Simulation summary

Task: estimate the PBEsol ΔSCF on r2SCAN+rVV10 geometries result for a surface Hf atom (bonded to 5 O and F, and to F of the adsorbate; 3.4 Å below the adsorbate-free surface's top heavy atom) beside intact adsorbed CHF3 on am-HfO2 with a surface F concentration of 6.7 at./nm² (at a coverage of 0.84/nm²) (remark: its lab check passed, but had no case like this; one small patch, and a learned potential made the glass; the surface is metastable, as it has a lower form; its calibration, in a metal, may not carry over; less sure for a transition metal in a compound).
Answer: core-level Hf 4f7/2 binding energy (from the vacuum level of the adsorbate-free surface, calibrated to one measured line) 22.27 eV

Q: What does binary-encounter-Bethe (BEB) theory on G0W0 levels//ωB97X-D3(BJ) give for gaseous ReOCl (name: chlorooxorhenium) (remark: not checked against measurements)?
A: The total electron-impact ionization cross section at 70 eV is 10.4 Å², the total electron-impact ionization cross section at 100 eV is 10.2 Å², the total electron-impact ionization cross section at 200 eV is 8.14 Å², the total electron-impact ionization cross section at 500 eV is 4.83 Å² and the total electron-impact ionization cross section at 1000 eV is 2.94 Å².